DFT results

[ωB97M-V/SMD//B3LYP-D4 with no outer waters] [RuO(OH)4] dissolved in water, five-coordinate, distorted square pyramid, S = 0: Ru–O(oxo) Wiberg bond order = 1.68, Ru–OH Wiberg bond index = 0.70
[rev-vdW-DF2] elementary step cyclo[CCH(O)CHCHCH]* → cyclo[CCCH(O)CHCH]* + H* on the Ru(10-15) surface (remark: this method missed its lab check): activation barrier relative to the adsorbed reactant = 0.54 eV
[transition-state theory on PBE0-D3(BJ)] the gas-phase reaction WO2HBr → WO2 + HBr (remark: not checked against measurements; the saddle lies below the separated products): lg(k∞/s⁻¹) at T = 200 °C = -24.7, lg(k∞/s⁻¹) at T = 300 °C = -17.5, lg(k∞/s⁻¹) at T = 400 °C = -12.4
[transition-state theory on HSE06-D3(BJ)//r²SCAN+rVV10] otherwise H-passivated 4H-SiC (000-1) surface, reaction CH3* + H* → CH2* + H2(g) (elimination from an adsorbed fragment; the group's H leaves with the other site's H) at two neighbouring top atoms (C-CH3 and C-H), 0.98 nm² supercell (remark: not checked against measurements): log10 of the barrier-crossing rate constant (k in s⁻¹) at 1100 °C = 0.3, log10 of the barrier-crossing rate constant (k in s⁻¹) at 1350 °C = 2.7, log10 of the barrier-crossing rate constant (k in s⁻¹) at 1600 °C = 4.5